Compound & Space group & Method & Remark & Result \\
\hline
La4Ni3FeO12 & P-1 & r2SCAN & 48% if the elements aren't told apart & relative area of the most exposed facet family in the Wulff construction 18 % \\
Al$_3$Zn$_3$Ti$_2$ & Pmmm, #47 & r2SCAN & 38% if the elements aren't told apart & relative area of the most exposed facet family in the Wulff construction 31 % \\
BiHg$_8$ & P$\bar{1}$, #2 & LDA & 55% if the elements aren't told apart & relative area of the most exposed facet family in the Wulff construction 30 % \\
IrNi$_2$ & Immm, #71 & r2SCAN & 63% if the elements aren't told apart & relative area of the most exposed facet family in the Wulff construction 35.1 % \\
TaSc$_3$N$_4$ & Cmmm, #65 & r2SCAN+rVV10 & 100% if the elements aren't told apart & relative area of the most exposed facet family in the Wulff construction 67 % \\
VFe6Ge & P4/mmm & r2SCAN & 40% if the elements aren't told apart & relative area of the most exposed facet family in the Wulff construction 21 % \\
Ir$_2$Ni & Immm, #71 & r2SCAN & 66% if the elements aren't told apart & relative area of the most exposed facet family in the Wulff construction 40 % \\
Ni$_2$Mn & Immm, #71 & r2SCAN & 57% if the elements aren't told apart & relative area of the most exposed facet family in the Wulff construction 33 % \\
Zr$_8$C$_4$N$_3$ & C2/m, #12 & r2SCAN & 100% if the elements aren't told apart & relative area of the most exposed facet family in the Wulff construction 33 % \\
OsMn$_4$V$_5$ & P4/mmm, #123 & r2SCAN & 57% if the elements aren't told apart & relative area of the most exposed facet family in the Wulff construction 34 % \\
WO(SO4)2 & P21/c & r2SCAN & - & relative area of the most exposed facet family in the Wulff construction 65 %; crystal elongation from the Wulff construction 1.47 \\
Ca2Zn5Ge3 & Ibam & r2SCAN+rVV10 & 32% if the elements aren't told apart & relative area of the most exposed facet family in the Wulff construction 19 % \\